Sulfur-site phosphorus (site 2 of 3) in LaS2 (Pnma) (1 of 32 replaced) was studied in DFT (PBEsol) (remark: doubtful: the cell isn't fully relaxed), where its calculated largest energy gap near the Fermi level equals 0.242 eV and its calculated HOMO-LUMO gap equals 0.000 eV.

A neutral hafnium antisite on the aluminum site in HfFePtAl (F-43m) (32-atom simulation cell, with respect to the elemental phases) was studied in DFT (PBEsol), where its formation energy E_f equals 0.8 eV.

Within DFT (PBEsol), Ta5MoC5 (P1) is found to have an electronic DOS in a window of about ±0.4 eV centered on the Fermi energy of 0.343 states/eV per atom and an excess enthalpy over a mechanical mixture of C2/m Mo6C5 and C2/m Ta6C5 of -7.506 meV atom⁻¹.

A slab model of the (001) surface of Ir2NiGe4 (≈11-Å-thick layer, indices in the ordered crystal's lattice basis) was studied in HSE06 hybrid DFT, where its electronic DOS in a window of about ±0.2 eV centered on the Fermi energy equals 0.358 states/eV per atom.

Within DFT (PBEsol), SnSiCo6Ge4 (P6/mmm) is found to have a mean atomic volume of 14 A^3/atom.

Within HSE06+D3(BJ), yttrium-site ytterbium (next to 1 Cl) in Y2I2Cl (C2/m) (1 of 12 replaced) is found to have a calculated largest energy gap near the Fermi level of 0.801 eV and a calculated HOMO-LUMO gap of 0.000 eV.

Gallium-site tin in Hf2GaC (R3m) (1 of 7 replaced) was studied in PET-MAD-S 1.6 (machine-learned potential), where its substitutional energy equals -0.1 eV.

Within DFT (PBEsol), Na2Li2HfO4(001) surface (C2/m) (18.4 Å thick film) (remark: doubtful: two programs disagree under PBEsol) is found to have an electron affinity of 1.1 eV.